DFT-LDA gives CuInRbN2 in P-4m2 a magnetic moment of 0.18 μB per atom. r²SCAN predicts that ZrCo2K2O6 in C2/m has a magnetic moment of 0.00 μB per atom. r²SCAN gives Mn3Cr3O8 in P-1 a magnetic moment of 0.07 μB per atom. r2SCAN+rVV10 predicts that CaCu5-type LaNi5 in P6/mmm has a magnetic moment of 0.28 μB per atom. GGA-PBEsol gives Fe2BiAsO6 in R3 (+3% biaxial strain in the (0001) plane, other dimensions held) a magnetic moment of 0.60 μB per atom. SCAN predicts that LiNbO3-type MnTiO3 (remark: not the ground state) has a magnetic moment of 1.00 μB per atom. GGA-PBE gives Sn2NiFe in P6/mmm (at 3 GPa) a magnetic moment of 0.42 μB per atom. GGA-PBEsol predicts that CrTi2N3 in Immm has a magnetic moment of 0.31 μB per atom. r²SCAN gives AgCo in P-6m2 ([11-20] axis strained uniaxially by -3.6%) a magnetic moment of 0.89 μB per atom. DFT-LDA gives B2 CoFe in Pm-3m a magnetic moment of 2.16 μB per atom. Experiment gives it a saturation moment per atom of 2.35 μB (CuZn type, 0 K, ordered state). r2SCAN+rVV10 predicts that EuTe in Fm-3m has a magnetic moment of 3.50 μB per atom. GGA-PBE predicts that Co3CdO4 in P3m1 has a magnetic moment of 1.12 μB per atom. r²SCAN gives Co3Te4 in Fd-3m (+1% (001) biaxial strain) a magnetic moment of 0.16 μB per atom. r²SCAN gives AlCrSrO4 in C2 a magnetic moment of 0.43 μB per atom. GGA-PBEsol predicts that manganese dichloride (MnCl2) in C2/m (-3% biaxial (001) strain at constant perpendicular cell length) has a magnetic moment of 0.00 μB per atom. GGA-PBEsol predicts that MoMnN2 in P-6m2 (-1% (11-20) biaxial strain) has a magnetic moment of 0.00 μB per atom. GGA-PBEsol predicts that CoFeB2 in P2_1/m (-3% biaxial (100) strain at constant perpendicular cell length) has a magnetic moment of 0.24 μB per atom. LAK predicts that AlTiPr2O6 in R-3 has a magnetic moment of 0.50 μB per atom. GGA-PBEsol gives Mn2PCl in Cm a magnetic moment of 0.00 μB per atom. GGA-PBE predicts that YFe2 in P63/mmc (+2.25% biaxial strain in the (0001) plane, other dimensions held) has a magnetic moment of 1.08 μB per atom. In the lab, unstrained YFe2 (phase not stated) shows a saturation moment per atom of 0.933 μB (4.2 K, crystalline compound). GGA-PBE gives calcium metavanadate (CaV2O6) in Fm-3m (same cell size and shape as CaTa2O6) a magnetic moment of 0.00 μB per atom. HSE gives VCrO3 in R3c a magnetic moment of 0.20 μB per atom. HSEsol gives EuSrAsI in R3m a magnetic moment of 1.75 μB per atom. r²SCAN gives CrBaNO5 in Cm a magnetic moment of 0.38 μB per atom.